First-principles data

[DFT-r2SCAN] perovskite-type DyRh3B (remark: metallic, and in good metals electrons carry most of the heat): Pugh's ductility index (B/G) = 2.09, longitudinal wave speed cL = 5.40 km s⁻¹, sound velocity vT (shear mode) = 2.92 km s⁻¹, average sound velocity = 3.26 km s⁻¹, Debye temperature = 398 K, minimum lattice contribution to the thermal conductivity = 1.1 W m⁻¹ K⁻¹
[DFT-r2SCAN] Ca2Pt3Si5 in Ibam (remark: metallic, and in good metals electrons carry most of the heat): Pugh's ductility index (B/G) = 2.56, longitudinal wave speed cL = 5.08 km s⁻¹, sound velocity vT (shear mode) = 2.58 km s⁻¹, average sound velocity = 2.89 km s⁻¹, Debye temperature = 333 K, minimum lattice contribution to the thermal conductivity = 0.85 W m⁻¹ K⁻¹
[r2SCAN+U] SrFeF4 in I4/mcm: Pugh's ductility index (B/G) = 2.66, longitudinal wave speed cL = 5.03 km s⁻¹, sound velocity vT (shear mode) = 2.52 km s⁻¹, average sound velocity = 2.82 km s⁻¹, Debye temperature = 343 K, minimum lattice contribution to the thermal conductivity = 0.93 W m⁻¹ K⁻¹
[DFT-r2SCAN] Sr3Pd4Ga2 in C2/m (remark: metallic, and in good metals electrons carry most of the heat): Pugh's ductility index (B/G) = 2.69, longitudinal wave speed cL = 3.76 km s⁻¹, sound velocity vT (shear mode) = 1.87 km s⁻¹, average sound velocity = 2.10 km s⁻¹, Debye temperature = 219 K, minimum lattice contribution to the thermal conductivity = 0.51 W m⁻¹ K⁻¹
[DFT-r2SCAN] cubic perovskite CsYbF3 in Pm-3m: Pugh's ductility index (B/G) = 1.98, longitudinal wave speed cL = 3.83 km s⁻¹, sound velocity vT (shear mode) = 2.10 km s⁻¹, average sound velocity = 2.34 km s⁻¹, Debye temperature = 260 K, minimum lattice contribution to the thermal conductivity = 0.62 W m⁻¹ K⁻¹
[DFT-r2SCAN] Tb3Co2Ge4 in C2/m (remark: metallic, and in good metals electrons carry most of the heat): Pugh's ductility index (B/G) = 1.63, longitudinal wave speed cL = 4.54 km s⁻¹, sound velocity vT (shear mode) = 2.64 km s⁻¹, average sound velocity = 2.93 km s⁻¹, Debye temperature = 327 K, minimum lattice contribution to the thermal conductivity = 0.77 W m⁻¹ K⁻¹
[DFT-r2SCAN] La6Ir3Sn in P2_1/m (remark: metallic, and in good metals electrons carry most of the heat): Pugh's ductility index (B/G) = 3.23, longitudinal wave speed cL = 3.14 km s⁻¹, sound velocity vT (shear mode) = 1.47 km s⁻¹, average sound velocity = 1.65 km s⁻¹, Debye temperature = 157 K, minimum lattice contribution to the thermal conductivity = 0.35 W m⁻¹ K⁻¹
[DFT-r2SCAN] CaMnFeC2 in I-4m2 (remark: metallic, and in good metals electrons carry most of the heat): Pugh's ductility index (B/G) = 2.13, longitudinal wave speed cL = 6.34 km s⁻¹, sound velocity vT (shear mode) = 3.41 km s⁻¹, average sound velocity = 3.80 km s⁻¹, Debye temperature = 494 K, minimum lattice contribution to the thermal conductivity = 1.4 W m⁻¹ K⁻¹